Computed values

With r2SCAN meta-GGA, we obtain for an O atom (bonded to 1 In, 1 Ga and 2 Zn; 3.80 Å from the defect) at interstitial H (charge -1; as a hydroxyl; nearest metals Zn at 2.4 Å, Ga at 2.5 Å, Ga at 2.7 Å, Zn at 2.9 Å and Zn at 2.9 Å) in amorphous InGaZnO4 (remark: not checked against measurements; a learned potential made the glass; it may ionize in a larger cell; metals trap two of the electrons, and in HSE06 such forms are almost never as stable as charge +1; without the cell's charged background, about 0.2 eV higher per unit of positive charge; with the core hole its sign may differ) an initial-state O 1s binding-energy shift (relative to its element's mean in the defect-free film) of -0.06 eV and an initial-state O 1s binding-energy shift (relative to the same atom without the defect) of 0.03 eV.

With HSE06-D3(BJ)//r2SCAN+rVV10, we obtain for the reaction O-H* + RuO4 → O-RuO3(OH)* at a full inhibitor layer of 1,2,4-triazole (bound by triazole + OH* → C2H2N3* + H2O; 3.4 per nm²) on amorphous SiO₂ surface with an OH density of 4.1 nm⁻² (in-plane cell area 1.45 nm²) (remark: not checked against measurements; one patch of a glass that a learned potential made; the slab has a lower form) a reaction energy (from the separated reactants to the adsorbed products) of 1.73 eV.